Zn4STe3 [Pmm2, orthorhombic] | SCAN (remark: doubtful: it includes the strain energy of another functional's geometry) | formation energy -0.56 eV/atom
HfRuRhIn [F-43m] | WC | lowest optical phonon at the zone centre (negative if imaginary) 152.9 cm⁻¹
InB4NAs4 [R3m, rhombohedral], +1.2% biaxial strain in the (10-10) plane | PBE0 | volume 14.3 Å³/atom
wurtzite beryllium monosulfide [P63mc, hexagonal] | DD-RSH-CAM | calculated band gap 5.22 eV [lab value: BeS (F-43m): band gap = 5.5 eV]
BaGa2S2Se2 [Cccm, orthorhombic] | r²SCAN | hole mass (harmonic mean over directions) 0.691 m_e
V2Co3Ni [Cmmm, orthorhombic] | HSE (remark: without LO-TO splitting) | highest zone-center phonon 328 cm-1
ZrTiCu4In2 [P4/mmm, tetragonal] | r²SCAN | density 8.287 g/cm³ | mean distance to the nearest neighbour 2.702 Å | lattice constant a 4.442 Å | lattice constant c 6.324 Å | mean distance from the Zr site to its 8 nearest neighbours 2.778 Å
ThSi2-type yttrium disilicide | PET-OMat-S (machine-learned potential) | lowest optical phonon at the zone centre (negative if imaginary) 95.70 cm⁻¹